When the Ca + Ge system (two neutral atoms in free space) (lowest electronic state found, spin-unrestricted) is calculated with scalar-relativistic r2SCAN, the difference between the numbers of majority- and minority-spin electrons at 0.6 Å is 4, the difference between the numbers of majority- and minority-spin electrons at 0.7 Å is 4, the difference between the numbers of majority- and minority-spin electrons at 0.8 Å is 4, the difference between the numbers of majority- and minority-spin electrons at 0.9 Å is 2, the difference between the numbers of majority- and minority-spin electrons at 1 Å is 0.00 and the difference between the numbers of majority- and minority-spin electrons at 1.1 Å is 0.00. When the reaction RuF(OH)(g) → RuF(g) + OH(g) is calculated with r2SCAN-D4//ωB97X-D3(BJ) (remark: not checked against measurements), the BDE at 0 K is 4.27 eV. When V_O near the a-Al2O3/a-InGaZn4O7 interface (5.0 Å into the amorphous InGaZn4O7 from interface 1, at a site bonded to 1 Ga + 3 Zn) is calculated with r2SCAN meta-GGA (remark: one site in one model; one charge is only metastable; the glass itself may hold the carrier; includes a wider rearrangement of the stack; a lower structure may be missing; the same calculation in HSE06 missed its lab check), the ε(+2/+1) − E_VBM, a-InGaZn4O7 is 1.44 eV. We ran LAK on r2SCAN geometries on an O atom (bonded to 1 In and 2 Ga; 2.15 Å from the defect) at an O vacancy (charge +2; the missing O was bonded to 2 In and 2 Ga; nearest metals In at 2.1 Å, Ga at 2.4 Å, Ga at 2.5 Å, In at 2.5 Å and Ga at 3.6 Å) in a-In-Ga-O (cation ratio In:Ga = 1:2) (remark: such values missed their lab check; a learned potential made the glass) and found that its ¹⁷O quadrupole coupling C_Q (eQV_zz/h) is 5.85 MHz. When one Ar atom in borosilicate glass with four B to 15 Si (modelled as Si30B8O72) (at one cell's bottleneck, in a ring of 8 Si, 3 B and 11 O atoms, centred 1.92 Å from the nearest atom of the undisturbed glass, closest contact Ar to O 2.67 Å, at the transition state) is calculated with r2SCAN+rVV10 (remark: the glass is a bond-switching model), the Ar Bader charge is 0.00 e, the maximum host-atom displacement is 0.75 Å and the distortion energy of the glass matrix is 0.49 eV. When an O atom (bonded to 1 In, 1 Ga and 1 Zn at 1.80 to 2.14 Å) in amorphous In-Ga-Zn oxide (In:Ga:Zn = 1:3:6) (defect-free, quenched sample 2) is calculated with HSE06 on r2SCAN geometries (remark: such values missed their lab check; a learned potential made the glass), the ¹⁷O quadrupole coupling C_Q (eQV_zz/h) is 5.38 MHz. We ran RPBE//rev-vdW-DF2 on C2(ads) → 2 C(ads) on RhAl(110) (Al/Rh termination) (remark: not checked against measurements) and found that its reaction energy for separately adsorbed reactants and products is 2.24 eV. When the gas-phase dissociation Cp⁻ → C5H4⁻ (SMILES [C]1C=CC=C1) + H (parent molecule: cyclopentadienyl radical) is calculated with ωB97M-V//ωB97X-D3(BJ) (remark: not checked against measurements), the dissociation energy D_0 is 4.92 eV. We ran optB88-vdW//rev-vdW-DF2 on the reaction Ru(CH2CHCH2)2(cod)(g) + 39/2 O2(g) → Ru(s) + 14 CO2(g) + 11 H2O(g) (cod: 1,5-cyclooctadiene) (remark: this method missed its lab check, putting depositions too far uphill) and found that its ΔE_rxn (electronic) is -81.30 eV, its Gibbs reaction energy at 200 °C, all gases at 1 bar each is -83.97 eV, its Gibbs reaction energy at 300 °C, all gases at 1 bar each is -84.61 eV and its Gibbs reaction energy at 400 °C, all gases at 1 bar each is -85.27 eV. We ran r2SCAN+rVV10 on rescaled PBEsol geometries on a surface step running in the [011] direction on the (100) facet with aluminum termination of AlNi (space group Pm-3m, No. 221) (unreconstructed, one layer high, from the vicinal (6 -1 1) surface with terraces 12.2 Å wide, third lowest-energy edge termination in PBEsol at midway chemical potentials, whose least coordinated atom is Al with 4 neighbours, with 1 more Al atom per period than the crystal and its terraces would have) (remark: run without spin, though a magnetic state lies lower; rough, as it depends on the slab's thickness; such dipoles came out smaller than the few measured ones) and found that its step dipole moment per repeat unit (positive when it reduces the work function) is -0.228 D. When the Co + Rh system (two neutral atoms in free space) (lowest electronic state found, head-on collision, by centre-of-mass energy) is calculated with scalar-relativistic r2SCAN (remark: not checked against measurements), the minimum approach distance at an energy of 1000 eV is 0.603 Å and the minimum approach distance at an energy of 3000 eV is 0.428 Å. We ran DD-PBE0 on HSE06 geometries on an Al substitutional on Si neighboring Cu at an interstitial site in low quartz (O2Si) (charge -1, spin 1/2, about C2 symmetry) (remark: this charge is never the stable one) and found that its integrated spin density summed over all Al sites is 0.00 electrons, its integrated spin density summed over all Cu sites is 0.32 electrons, its integrated spin density summed over all O sites is 0.42 electrons and its integrated spin density summed over all Si sites is 0.25 electrons. We ran detailed balance with unit sticking on rev-vdW-DF2 on SiH2F2(ads) on IrSi(011) (b < a < c setting) with outermost Si layer (remark: this method missed its lab check on binding energies; some starts fell apart, so it may be short-lived) and found that its log10(kd/s⁻¹) for desorption at 200 °C is 12.7, its log10(kd/s⁻¹) for desorption at 300 °C is 13.0 and its log10(kd/s⁻¹) for desorption at 400 °C is 13.2. We ran ωB97X-D3(BJ) on gaseous Ru(C2H5)(tmm)I(CO)2 (tmm: trimethylenemethane) (remark: a species has a lower, rearranged form) and found that its dipole moment μ is 5.19 D. We ran rev-vdW-DF2 on the band of the antisymmetric Si-H stretch of SiH3 bonded to Si (one mode per cell) at the reacting site after the step SiH3Cl(g) → SiH3* + Cl* (at two bonded surface atoms (bare Si and bare Si)) on otherwise hydrogen-covered silicon (110) face (1.3 nm² cell) (remark: the product may have lower forms) and found that its harmonic frequency ω is 2144 1/cm. When a shorted capacitor of tetragonal (P4mm) PbTiO3 (001) between RuO2-ended SrRuO3(001) electrodes (17 cation planes thick, ending in PbO, at -3% biaxial strain, cubic perovskite SrRuO3 strained to fit the film, abrupt single-domain model, at the interface that the polarization points away from) is calculated with r2SCAN+rVV10 (remark: not checked against measurements), the height of the first electrode layer above the film's outermost cations is 2.58 Å, the Δz_buckling (first electrode layer) is 0.15 Å, the Bader charge per unit area of the electrode half nearer the interface is 0.77 e/nm², the average net Bader charge of the outermost O in the film is -1.03 e and the maximum protrusion of film oxygen beyond the film's outermost cations is 0.56 Å. We ran r2SCAN+rVV10 on the tetragonal (P42/nmc) phase of ZrO2 doped with Sc on 6.25% of cation sites, with 1.56% of the O sites vacant for charge compensation (clamped to the polar phase's (111) plane at +1% biaxial strain, in its own lowest orientation, one quasi-random Zr30Sc2O63 cell) and found that its mean Z* of Sc is 3.97 e, its mean Z* of Zr is 5.39 e and its mean Z* of O is -2.69 e. We ran HSE06-D3//r2SCAN+rVV10 on H2O2 on an isolated h-BN monolayer (no support) (coverage 0.74 per nm², intact) (remark: not checked against measurements) and found that its adsorption energy (negative if bound) is -0.19 eV. When HCN* → CH* + N* on the Al-terminated RuAl(100) surface is calculated with RPBE//rev-vdW-DF2 (remark: not checked against measurements), the reaction energy for separately adsorbed reactants and products is 0.23 eV. We ran HSE06 ΔSCF on r2SCAN geometries on an In atom (neighbours O at 2.09, 2.10, 2.20, 2.20, 2.20 and 2.49 Å; nearest metal Ga at 3.12 Å) in amorphous InGaZnO4 of low density (5.53 g/cm³) (defect-free, quenched sample 1) (remark: not checked against measurements; a learned potential made the glass) and found that its In 3d BE shift vs. mean In BE of the defect-free film is -0.15 eV. When a Hf interstitial in Hf2Si (space group I4/mcm, No. 140) is calculated with PBEsol + dilute-defect thermodynamics (remark: not checked against measurements), the low-T effective defect formation energy, E_f^eff, for the on-stoichiometry crystal is 7.12 eV. When the ledge along [1-12] on the (110)-oriented surface of Cu (space group Fm-3m, No. 225) (unreconstructed, one layer high) is calculated with r2SCAN+rVV10 on rescaled PBEsol geometries (remark: this method missed its lab check; not converged with the slab's thickness or the k-mesh; sensitive to numerical error, as the lowest step costs so little), the ratio of this step's formation energy per unit length to that of the step along [1-10] is 6.61. We ran r2SCAN meta-GGA on a Si dangling bond (backed by three Si, a centre of the Pb family) near the interface of SiO2/Si0.75Ge0.25(110) interface with the Si0.75Ge0.25 strained to Si (1.0 Å into the Si0.75Ge0.25 from interface 1, Fermi level at the VBM of Si0.75Ge0.25, against H2 molecules) (remark: one site in one model; not checked against measurements) and found that its ΔEf (q = +1) from the H-terminated site is 1.43 eV, its ΔEf (q = 0) from the H-terminated site is 1.11 eV and its ΔEf (q = -1) from the H-terminated site is 1.51 eV. When gaseous ZnH(NiPr2)⁺ (doublet, cation of: (diisopropylamido)hydridozinc) is calculated with ωB97X-D3(BJ), the net atomic charge of zinc in the Hirshfeld scheme is 0.55 e, the q_Hirshfeld(terminal H on central Zn) is -0.10 e, the Hirshfeld charge on the diisopropylamido ligand is 0.55 e, the Zn Hirshfeld spin population is 0.04, the Hirshfeld atomic spin population of the lone hydrogen atom on the central zinc is -0.01 and the Hirshfeld spin population on the diisopropylamido ligand is 0.96. When F in an interstitial position at the (011) twin GB of C54 TiSi2 (one solute atom per 1.13 nm², with a the shortest axis and c the longest) is calculated with RPBE (remark: not checked against measurements; the fracture surfaces are metastable), the Δ(2γ_int) per solute atom in the Rice-Wang model, solute at its most stable site on either fracture surface (negative = embrittling) is -3.63 eV. We ran rev-vdW-DF2 on the reaction Ni(CH3N(CH3)CH2C(CH3)O)(dmap)* → Ni(dmap)* + CH3N(CH3)CH2C(CH3)O* on Ni/Si-terminated NiSi(111) (dmap: 1-dimethylamino-2-propoxide) (remark: this method puts whole depositions too far uphill) and found that its reaction energy for separately adsorbed reactants and products is -1.84 eV. We ran PBEsol ΔSCF on r2SCAN+rVV10 geometries on a C atom (bonded to 3 C and Ru; one of 2 alike) of intact adsorbed tricarbonyl(2,3-dimethylbutadiene)ruthenium on bare W(110) surface (coverage 0.88 per nm²) (remark: its lab check passed, but had no case like this; at best metastable, as a reacted form is lower; a charge-transfer final state, so the main line may lie higher) and found that its C 1s core-electron binding energy (CEBE) from EF on a scale anchored to one measured line is 285.08 eV. When 2L-ZrSe2 (antiparallel, AbC AcB → AbC BaC sliding) (sites lettered from the bottom, anions in capitals) is calculated with DFT-LDA (remark: not checked against measurements; rough, as the gap is nearly or fully closed), the shift in the vacuum electrostatic potential step, Δ(V_above − V_below) is -241.9 mV, the 2D switchable OOP polarization (half the absolute change in dipole moment per area) is 1.071 pC/m, the energy barrier to lateral sliding of the layers is 11.97 meV per unit cell, the area-normalised energy barrier to interlayer sliding is 1.005 meV/Å^2 and the critical shear stress for interlayer sliding is 238 MPa. When a C atom (bonded to 2 F, and to Ir of the surface) of intact adsorbed CF2 on (2×2)-O_fcc/Ir(111) at θ_O = 0.25 (coverage 0.98 per nm²) is calculated with PBEsol ΔSCF on r2SCAN+rVV10 geometries (remark: its lab check passed, but had no case like this; at best metastable, as a reacted form is lower), the C 1s core-electron binding energy (CEBE) from EF on a scale anchored to one measured line is 287.71 eV. We ran LDA on PBEsol geometries on randomly placed Si atoms on Co sites in Co (space group P63/mmc) (3.1 per 100 lattice sites, begun with parallel moments) and found that its mean absolute value of the on-site magnetic moments mi is 1.40 μ_B and its maximum magnitude of the on-site magnetic moment is 1.53 μ_B. When Sb_3 cluster on bare TaN(100) with a distorted cubic structure of the substrate (unreacted with the surface) is calculated with r2SCAN+rVV10 (remark: this method missed its lab check; the slab's magnetism may be an artefact; a soft, vacancy-free slab, unlike the real crystal), the energy of the heaped or upright form less the flat-lying form is 1.58 eV. When the conversion of adsorbed CH3CH(CH3)O and adsorbed NH3 into adsorbed CH3CH(CH3)OH and adsorbed NH2 on N/Ti-terminated TiN(100) is calculated with RPBE//rev-vdW-DF2 (remark: not checked against measurements), the reaction energy for separately adsorbed reactants and products is 0.93 eV.